a 3-layer stack of α-In2Se3 (fourfold side down) in AbBcA CbBaC AbBcA stacking (stacking listed bottom to top, anions in uppercase) was studied in rev-vdW-DF2 (remark: not checked against measurements), where its lattice constant (fixed at the lone layer's) equals 4.057 Å.
a 3-monolayer-thick WSe$_2$ film stacked as AbA CaC AbA (stacking listed bottom to top, anions in uppercase) was studied in DFT-LDA (remark: not checked against measurements), where its lattice constant (fixed at the lone layer's) equals 3.252 Å, its electrostatic potential step (vacuum above minus below) equals 0.0 mV and its out-of-plane 2D polarization (positive upward) equals 0.000 pC/m.
3-layer MoSe$_2$ with AbA CaC AcA stacking (stacking listed bottom to top, anions in uppercase) was studied in DFT-LDA (remark: not checked against measurements), where its lattice constant (fixed at the lone layer's) equals 3.244 Å, its electrostatic potential step (vacuum above minus below) equals 68.7 mV and its out-of-plane 2D polarization (positive upward) equals 0.608 pC/m.
monolayer WSe$_2$ sandwiched between two MoSe$_2$ monolayers in the AbA BaB AbA configuration (atomic planes listed from the bottom, A/B/C for anions, layers strained to share one in-plane unit cell) was studied in optB86b-vdW (remark: not checked against measurements), where its lattice constant equals 3.293 Å, its interlayer binding energy (per interface) equals 25.29 meV/Å², its electrostatic potential step (vacuum above minus below) equals 0.0 mV and its out-of-plane 2D polarization (positive upward) equals 0.000 pC/m.